First-principles data

Task: estimate the ωB97M-V/SMD//B3LYP-D4 result for the first transition state in the aqueous cleavage of the Si-Ge bond of SiH-Ge at a corner of a ten-atom cage cut from silicon and capped with H, as on a (111) face, with Si elsewhere (a cluster model of SiGe) by OH⁻ (3 further explicit waters, etchant at 1 mol/L, direct path with no adduct; at this point: Si-O forms, Si-Ge breaks and H transfer).
Answer: WBI(Si–Ge_leaving) 0.79, IAO net charge q(Si) of the central atom 0.29 e, intrinsic atomic orbital (IAO) charge of the departing germanium -0.06 e and Si-O Wiberg bond order (forming bond) 0.21

Task: estimate the ωB97M-V/SMD//B3LYP-D4 result for the second transition state in the aqueous oxidation of the Si-Ge bond of Si(GeH3)2(OH)-GeH3 (a cluster model of SiGe) by H2O2 (3 further explicit waters, etchant at 1 mol/L, multistep oxidation; at this point: H transfer).
Answer: WBI(Si–Ge_leaving) 0.88, IAO net charge q(Si) of the central atom 0.83 e and intrinsic atomic orbital (IAO) charge of the departing germanium 0.15 e

Q: What does ωB97M-V/SMD//B3LYP-D4 give for SiH<sub>2</sub>(OH)–Ge(GeH<sub>3</sub>)<sub>3</sub> in aqueous solution (starting structure, before any attack on the bond at the dash)?
A: The WBI(Si–Ge_leaving) is 0.94, the IAO net charge q(Si) of the central atom is 0.93 e, the intrinsic atomic orbital (IAO) charge of the departing germanium is -0.20 e, the ε<sub>HOMO</sub> is -9.158 eV and the lowest unoccupied molecular orbital (LUMO) energy (state may be diffuse) is 0.782 eV.

Q: What does ωB97M-V/SMD//B3LYP-D4 give for TS2 for Si–Ge bond cleavage in Si(GeH<sub>3</sub>)(OH)<sub>2</sub>-GeH<sub>3</sub> (SiGe cluster model) by aqueous H<sub>2</sub>F<sub>3</sub>⁻ (3 further explicit waters, etchant at 1 mol/L, associative path; at this point: 2 H transfers)?
A: The WBI(Si–Ge_leaving) is 0.89, the IAO net charge q(Si) of the central atom is 1.23 e and the intrinsic atomic orbital (IAO) charge of the departing germanium is 0.13 e.

Task: estimate the ωB97M-V/SMD//B3LYP-D4 result for the first transition state in the aqueous oxidation of the Si-Ge bond of Si(OSiH3)2(GeH3)-GeH3 (a cluster model of SiGe under its native oxide) by peracetic acid (3 further explicit waters, etchant at 1 mol/L, multistep oxidation; at this point: Si-O forms and H transfer).
Answer: WBI(Si–Ge_leaving) 0.91, IAO net charge q(Si) of the central atom 1.09 e, intrinsic atomic orbital (IAO) charge of the departing germanium 0.18 e and Si-O Wiberg bond order (forming bond) 0.24

Q: What does ωB97M-V/SMD//B3LYP-D4 give for the second transition state in the aqueous cleavage of the Si-Ge bond of Si(GeH3)(OH)2-GeH3 (a cluster model of SiGe) by two HF (3 further explicit waters, etchant at 1 mol/L, its parts already together, associative path; at this point: Si-Ge breaks)?
A: The WBI(Si–Ge_leaving) is 0.19, the IAO net charge q(Si) of the central atom is 1.53 e and the intrinsic atomic orbital (IAO) charge of the departing germanium is -0.36 e.

Q: What does ωB97M-V/SMD//B3LYP-D4 give for the first intermediate (INT1) of the SiH<sub>3</sub>-GeH<sub>3</sub> + HF<sub>2</sub>⁻ reaction in water (Si–Ge bond cleavage, cluster model of SiGe) (3 further explicit waters, etchant at 1 mol/L, associative path; at this point: adduct)?
A: The WBI(Si–Ge_leaving) is 0.82, the IAO net charge q(Si) of the central atom is 0.67 e, the intrinsic atomic orbital (IAO) charge of the departing germanium is 0.04 e and the Wiberg bond index of the newly formed Si–F bond is 0.27.

Task: estimate the ωB97M-V/SMD//B3LYP-D4 result for the second transition state in the aqueous cleavage of the Si-Ge bond of Si(OSiH3)2(GeH3)-GeH3 (a cluster model of SiGe under its native oxide) by F⁻ (3 further explicit waters, etchant at 1 mol/L, associative path; at this point: Si-Ge breaks).
Answer: WBI(Si–Ge_leaving) 0.30, IAO net charge q(Si) of the central atom 1.47 e and intrinsic atomic orbital (IAO) charge of the departing germanium -0.27 e